Simulation summary

1. Ge2RuZr2 (P4/mbm), neutral H interstitial (H_i), 30-atom simulation cell: GGA-PBEsol density of states within about 0.4 eV of the Fermi level 0.411 states/eV per atom
2. S2Zr5 (P-1), neutral Zr vacancy defect (Vac_Zr) (3-fold site), 28-atom simulation cell: GFN1-xTB (tight binding) density of states within about 0.4 eV of the Fermi level 3.046 states/eV per atom
3. Al5NbPt2 (Fmmm): HSE density of states within about 0.4 eV of the Fermi level 0.314 states/eV per atom
4. Cu2MgY2 (P4/mbm), neutral Mg-on-Y antisite (Mg_Y), 30-atom simulation cell: r2SCAN+D3(BJ)-ATM density of states within about 0.4 eV of the Fermi level 0.781 states/eV per atom
5. Mg2Cu3P (P63/mmc), Ag substituting for Mg, 1 in 12: GGA-PBEsol density of states within about 0.4 eV of the Fermi level 0.222 states/eV per atom
6. orthorhombic Al6Mn, substitutional Re on the Mn site (Re_Mn), site fraction 1/4: BEEF-vdW density of states within about 0.4 eV of the Fermi level 0.327 states/eV per atom
7. Hf5In3 (Cmmm), neutral In vacancy defect (Vac_In) (next to 10 Hf and 2 In), 32-atom simulation cell: r2SCAN+D3(BJ) density of states within about 0.4 eV of the Fermi level 0.789 states/eV per atom
8. Zr2MnCu (P4/mmm): r²SCAN density of states within about 0.4 eV of the Fermi level 0.806 states/eV per atom